First-principles data

B27-TiB by RPBE + Boltzmann transport (remark: the same calculation in r2SCAN missed its lab check) -> phonon-limited electrical resistivity along a at 673 K 71.9 micro-ohm cm, ρ_ph along the b axis at 673 K 27.9 micro-ohm cm, ρ_c(673 K), phonon-limited 63.3 micro-ohm cm, average electrical resistivity over crystal directions at 673 K, phonon scattering only 45.8 micro-ohm cm
CN(a) → C(a) + N(a) over the Al/Co-terminated CoAl(110) facet by rev-vdW-DF2 -> C-N bond length in the transition state (breaking bond) 1.89 Å, imaginary frequency of the transition state (magnitude, rigid slab) 380 1/cm, net adsorbate charge at the transition state from Bader analysis -2.60 e, ΔZPE‡ (forward) -0.05 eV
RuAl (Pm-3m), free-standing 3.13 nm thick (100) film, 21 atomic layers, both faces Al-terminated by PBEsol on rescaled r2SCAN geometries (remark: this method missed its lab check on elements' work functions) -> electron work function 3.24 eV
amorphous SiO2, one Ne atom, at one cell's lowest site, centred 2.87 Å from the nearest atom of the undisturbed glass, closest contact Ne to O 2.88 Å by r2SCAN on r2SCAN+rVV10 geometries (remark: not checked against measurements; a learned potential made the glass) -> solution energy E_sol (gas-phase reference, negative = bound) -0.05 eV
C adsorbed on the Co/Si-terminated CoSi(100) surface with 15.4 preadsorbed Si atoms per nm², simulation cell of 1.17 nm² in the surface plane by optB88-vdW//rev-vdW-DF2 (remark: the same calculation in rev-vdW-DF2 missed its lab check on clean surfaces; the surface itself rearranges) -> E_f (vs. CH4(g), H2(g)) 1.42 eV, shift in adsorption energy vs. the clean surface (positive if weaker) -1.10 eV
amorphous Si3N4 with 4.3 NH2 and 4.3 NH per nm², reaction [C5H7O2]* + HfCpCl3 → Cl* + [C5H7O2]Hf(C5H5)Cl2 (HfCpCl3 = trichloro(cyclopentadienyl)hafnium) at a full inhibitor layer of acetylacetone (enol) (bound by Hacac + NH2* → C5H7O2* + NH3; 3.4 per nm²), 1.16 nm² cell, gas at 10 Pa by transition-state theory on ωB97M-V//r2SCAN+rVV10 (remark: not checked against measurements; from a constrained structure, not a true saddle; its edge-sharing tetrahedra may be unusually reactive; one patch of a glass that a learned potential made; the final products' energy is unknown; the slab has a lower form; with estimated vibrations) -> log10 of the site-normalised net rate (s⁻¹) at 150 °C, parallel reactions not considered -40.9, log10 of the site-normalised net rate (s⁻¹) at 250 °C, parallel reactions not considered -33.8, log10 of the site-normalised net rate (s⁻¹) at 350 °C, parallel reactions not considered -29.0
amorphous In-Zn oxide (In:Zn = 1:3), O atom (bonded to 2 In and 2 Zn; 3.28 Å from the defect) at an O vacancy holding one H (charge -1; as H on metal; the missing O was bonded to 1 In and 3 Zn; nearest metals In at 1.4 Å, Zn at 1.8 Å, Zn at 2.1 Å, Zn at 2.7 Å and Zn at 3.3 Å) by r2SCAN (remark: such values missed their lab check; a learned potential made the glass; it may ionize in a larger cell; metals trap two of the electrons, and in HSE06 such forms are almost never as stable as charge +1; the sign means little, as η is near 1) -> NQCC C_Q for ¹⁷O 2.45 MHz, asymmetry parameter of the nuclear quadrupole interaction 0.98
gas-phase reaction LaCp2(NHMe) → LaCp2 + NHMe by a collision-limit estimate on CCSD(T)//PBE0-D3(BJ) (remark: not checked against measurements; a large T1 diagnostic) -> upper-bound log10 k(p→∞) at 200 °C, with k in s⁻¹ -22.8, upper-bound log10 k(p→∞) at 300 °C, with k in s⁻¹ -15.7, upper-bound log10 k(p→∞) at 400 °C, with k in s⁻¹ -10.7
tetragonal AuZr2 (No. 139), after r2SCAN structural relaxation by r2SCAN (remark: the lattice has imaginary phonons at 295 K in one or more functionals) -> Fermi velocity averaged over the Fermi surface 5.57 ×10⁵ m/s
Si2N2O (Cmc21), C on N's site next to P on Si's site, charge 0 by r2SCAN (remark: such values missed their lab check) -> initial-state N 1s core-level binding energy shift relative to the pristine crystal for an atom 3.1 Å from the defect center -0.17 eV, initial-state O 1s core-level binding energy shift relative to the pristine crystal for an atom 3.2 Å from the defect center -0.24 eV, initial-state Si 2p core-level binding energy shift relative to the pristine crystal for an atom 3.4 Å from the defect center 0.32 eV, ΔE_B(N 1s) relative to the perfect crystal (initial state, mean of 2 atoms 3.6 Å from the defect centre) -0.20 eV, initial-state Si 2p BE shift vs. pristine bulk (one atom at 3.6 Å from the defect center, lower-valued of 2 distinct environments there) 0.18 eV, initial-state Si 2p core-level shift (CLS, binding-energy scale) from pristine bulk for one atom in the shell 3.6 Å from the defect center, higher in value of the shell's 2 site classes 0.24 eV
B3-type AlN:Zr with cation-site occupancies of 18.8% Zr and 6.25% compensating vacancies, fully relaxed, single Al36Zr9N48 SQS by HSE06 on r2SCAN+rVV10 geometries (remark: this method missed its lab check) -> calculated energy gap (counting any defect levels) 2.46 eV
a shorted capacitor of polar (Pca21) HfO2 (001) between W(110) electrodes, 6 cation planes thick, bcc W strained to fit the film, abrupt single-domain model, polarization counted from cubic fluorite by r2SCAN+rVV10 (remark: not checked against measurements; the film is so thin that its interfaces distort its middle) -> fraction of the bulk out-of-plane polarization retained at the center of the film 107 %